Simulation summary

Within HSE06, Cs2AgBiI6 [I4/m] is found to have a computed Eg of 1.73 eV. Within r²SCAN+D4, mercury(I) sulfate [P2/c] is found to have a lowest optical phonon frequency of 31 cm^-1, a highest optical phonon frequency for q → 0 including the nonanalytic term of 1232 cm^-1, a total width Δω of the hyperbolic spectral ranges of 384 cm^-1 and a lowest polar phonon frequency of 31 cm^-1. MgHgCl₃ [Immm] was studied in r²SCAN+rVV10, where its total magnetic moment per atom equals 0.00 μB/atom. Within r²SCAN, of the electrons alone, at long wavelengths, CaGeP₂S₆ [Pc] is found to have a n_max − n_min of 0.213 and a refractive index n of 2.490. Within r²SCAN, from the optical spectrum, Pd₃Te₂ [R32] is found to have a conduction-electron plasma energy of 3.73 eV. rutile palladium dioxide was studied in HSE06 with spin-orbit coupling, where its bandgap calculated using HSE06 with SOC equals 0.45 eV, its E_inv (HSE06, negative for inverted bands) equals 0.54 eV and its topological energy gap from the HSE06 hybrid functional equals 0.00 eV. YPaAl₂C₃ [Pmn2₁] was studied in r2SCAN, where its average volume per atom equals 14.4 A^3/atom. TiWP₂ [Imm2] was studied in r2SCAN, where its total solar absorptance of a smooth, flat surface equals 49 %, its −Re(ε)/Im(ε) at a wavelength of 633 nm equals 0.00 and its reflectance R at λ = 633 nm equals 51 %. As measured, RbTlF4 (Pca21) has a density of 5.77 g/cm³ (measured density). Within r2SCAN, RbTlF₄ [Pbcm] is found to have a crystal density of 5.58 g cm⁻³, a decomposition energy (negative if stable) of -2 meV atom⁻¹ and a cohesive energy Ec of 3.46 eV/atom. Ag(NH₃)Br [P2₁/m] was studied in HSE06, where its computed min. direct gap equals 3.77 eV. Within r2SCAN, potassium iodate [P1] (remark: without LO-TO splitting) is found to have a highest-frequency Γ mode without LO–TO splitting of 805 cm^-1. Within HSE06, Ga₄SnS₄ [Pa3̄] is found to have a computed Eg of 2.84 eV. Within r2SCAN, KNaB2O4 [R-3] is found to have a formation enthalpy of -2.43 eV/atom. In experiments on AuCN (hexagonal, P6mm), the density is 7.12 g/cm³. Within r2SCAN, AuCN [R3m] is found to have a crystal density of 6.30 g cm⁻³, a decomposition energy (negative if stable) of 403 meV atom⁻¹ and a cohesive energy Ec of 4.88 eV/atom. In experiments on In2S3 (γ, P-3m1), the refractive index is 2.84 (300 K, Sb-doped). Within r²SCAN, of the electrons alone, at long wavelengths, In2S3 [Ia-3] is found to have a n_max − n_min of 0.000 and a refractive index n of 2.685. Tm₂Ir₉B₆ [P6/mmm] was studied in r²SCAN, at 300 K with vibrations, where its r2SCAN volume at 300 K including vibrational effects equals 13.77 A^3/atom.